Computed values

Within r2SCAN+rVV10, the reaction C2H2(g) → C2H2* (addition to dangling bonds; one C atom bonds to each site) at two top atoms that surface each other across a trough (bare Si and bare Si) on H-terminated Si(110) except at the reaction site (1.25 nm² cell) is found to have a length of the shorter of the two newly formed C–Si bonds in the product of 1.89 angstrom and a length of the longer of the two newly formed C–Si bonds in the product of 1.89 angstrom.
Within r2SCAN+rVV10, the reaction C3H8(g) → CH(CH3)2* + H* (dissociative adsorption; CH(CH3)2 goes to the Si atom and H to the C atom) at an atom of a step's edge and a top atom bonded to it (bare C and bare Si) on otherwise H-covered 4H-SiC(0001) with bilayer steps (2.62 nm² cell) is found to have a bond distance of the new C-Si bond in the product state of 1.91 angstrom and a bond distance of the new H-C bond in the product state of 1.10 angstrom.